Computed values

Compound & System & Method & Remark & Bond length Mo-H [Å] & Shortest bond length Mo-Mo [Å] & Longest bond length Mo-Mo [Å] & Bond length Mo-Si (to the adsorbate) [Å] \\
\hline
clean Mo(110) & surface Mo atom (bonded to H and 10 Mo, and to Si of the adsorbate; level with the adsorbate-free surface's top heavy atom; one of 4 alike) beside intact adsorbed Si2H6, coverage 0.89 per nm² & r2SCAN+rVV10 & partly dissociated, with a bond stretched by over 18%; at best metastable, as a reacted form is lower & 1.85 & 2.69 & 3.18 & 2.58 \\